DFT results

Pb₂ZrO₅ [P-1, triclinic] by r2SCAN+rVV10 → D_calc 8.53 g/cm^3, decomposition energy ΔE_d (compound minus competing phases) 42 meV atom⁻¹, crystal binding energy relative to isolated atoms 5.41 eV/atom